formula	symmetry	system	theory	remark	result
2H-WSe2	P63/mmc	interstitial Cr, with the pure elements as reservoirs	r²SCAN+rVV10 with HSE06 band edges	a lower state may be missing; not checked against measurements	formation energy for E_F in the middle of the band gap 1.96 eV; defect charge state q (E_F at midgap) 1 e
interstitial H near the interface of amorphous SiO2 on amorphous InGaZnO4 (model 2)	-	d = 4.0 Å from interface 2 into a-SiO2, bonding: 1 O (q = +1), 1 Si (q = -1), E_F = VBM of a-InGaZnO4, reference: molecular H2	HISS	one site in one model; its depth differs with its charge; not checked against measurements	E_f (q = +1) -3.86 eV